* MgRhZn6 [No. 191]: DFT-r2SCAN Vzz(Zn) 6.05 ×10²¹ V/m², electric field gradient asymmetry η at the zinc nucleus 0.27, size of the Zn NMR quadrupolar coupling CQ 17.9 MHz, highest Zn NQR frequency 5.28 MHz
* Br2C2F4 [No. 14]: r²SCAN+rVV10 Vzz(C) -2.87 ×10²¹ V/m², electric field gradient asymmetry η at the carbon nucleus 0.70, Vzz(Br) 82.8 ×10²¹ V/m², electric field gradient asymmetry η at the bromine nucleus 0.04, size of the Br NMR quadrupolar coupling CQ 618 MHz, highest Br NQR frequency 309 MHz
* FeGaPt6 [No. 123]: DFT-r2SCAN Vzz(Fe) -0.80 ×10²¹ V/m², electric field gradient asymmetry η at the iron nucleus 0.40, Vzz(Ga) 0.22 ×10²¹ V/m², electric field gradient asymmetry η at the gallium nucleus 0.39, size of the Ga NMR quadrupolar coupling CQ 0.928 MHz, highest Ga NQR frequency 0.476 MHz
* La6RuBi2 [P-62m]: r²SCAN+rVV10 Vzz(Ru) 7.67 ×10²¹ V/m², electric field gradient asymmetry η at the ruthenium nucleus 0.48, size of the Ru NMR quadrupolar coupling CQ 85.3 MHz, highest Ru NQR frequency 24.6 MHz, Vzz(Bi) -4.79 ×10²¹ V/m², electric field gradient asymmetry η at the bismuth nucleus 0.91
* Y3Zn4Ga2 [C2/m]: DFT-r2SCAN Vzz(Ga) 5.34 ×10²¹ V/m², electric field gradient asymmetry η at the gallium nucleus 0.06, size of the Ga NMR quadrupolar coupling CQ 22.1 MHz, highest Ga NQR frequency 11.1 MHz
* Ca3P4Sr2 [No. 14]: DFT-r2SCAN Vzz(Sr) -6.97 ×10²¹ V/m², electric field gradient asymmetry η at the strontium nucleus 0.58, size of the Sr NMR quadrupolar coupling CQ 51.4 MHz, highest Sr NQR frequency 8.33 MHz
* B2Cs2O6U [No. 166]: r²SCAN+U Vzz(Cs) 7.15 ×10²¹ V/m², electric field gradient asymmetry η at the cesium nucleus 0.00, size of the Cs NMR quadrupolar coupling CQ 0.593 MHz, highest Cs NQR frequency 0.127 MHz, Vzz(B) 2.64 ×10²¹ V/m², electric field gradient asymmetry η at the boron nucleus 0.00
* AlFeTi [No. 62]: DFT-r2SCAN Vzz(Al) 1.79 ×10²¹ V/m², electric field gradient asymmetry η at the aluminum nucleus 0.46, size of the Al NMR quadrupolar coupling CQ 6.35 MHz, highest Al NQR frequency 1.83 MHz
* S8SnTi4 [No. 166]: DFT-r2SCAN Vzz(Sn) -4.24 ×10²¹ V/m², electric field gradient asymmetry η at the tin nucleus 0.00
* CGe2NV4 [No. 164]: DFT-r2SCAN Vzz(Ge) -18.5 ×10²¹ V/m², electric field gradient asymmetry η at the germanium nucleus 0.00, size of the Ge NMR quadrupolar coupling CQ 87.7 MHz, highest Ge NQR frequency 14.6 MHz, Vzz(C) 0.13 ×10²¹ V/m², electric field gradient asymmetry η at the carbon nucleus 0.00
* Cu2Th [No. 191]: DFT-r2SCAN Vzz(Th) 32.7 ×10²¹ V/m², electric field gradient asymmetry η at the thorium nucleus 0.00, size of the Th NMR quadrupolar coupling CQ 2456 MHz, highest Th NQR frequency 737 MHz, Vzz(Cu) 8.57 ×10²¹ V/m², electric field gradient asymmetry η at the copper nucleus 0.00
* BrF2KPd [No. 63]: DFT-r2SCAN Vzz(K) -1.80 ×10²¹ V/m², electric field gradient asymmetry η at the potassium nucleus 0.02, size of the K NMR quadrupolar coupling CQ 2.62 MHz, highest K NQR frequency 1.31 MHz, Vzz(Br) -38.9 ×10²¹ V/m², electric field gradient asymmetry η at the bromine nucleus 0.10
* Ba2SrZn2 [No. 65]: DFT-r2SCAN Vzz(Ba) 1.61 ×10²¹ V/m², electric field gradient asymmetry η at the barium nucleus 0.23, size of the Ba NMR quadrupolar coupling CQ 9.18 MHz, highest Ba NQR frequency 4.63 MHz, Vzz(Sr) -1.42 ×10²¹ V/m², electric field gradient asymmetry η at the strontium nucleus 0.07
* B2S6Sr3 [No. 12]: DFT-r2SCAN Vzz(B) 2.37 ×10²¹ V/m², electric field gradient asymmetry η at the boron nucleus 0.27, size of the B NMR quadrupolar coupling CQ 2.32 MHz, highest B NQR frequency 1.18 MHz
* Ga7Mg [No. 225]: DFT-r2SCAN Vzz(Mg) 0.00 ×10²¹ V/m²
* Cs2SeTe2Tl2 [No. 12]: r²SCAN+rVV10 Vzz(Cs) 7.29 ×10²¹ V/m², electric field gradient asymmetry η at the cesium nucleus 0.19, size of the Cs NMR quadrupolar coupling CQ 0.605 MHz, highest Cs NQR frequency 0.129 MHz, Vzz(Tl) -13.8 ×10²¹ V/m², electric field gradient asymmetry η at the thallium nucleus 0.74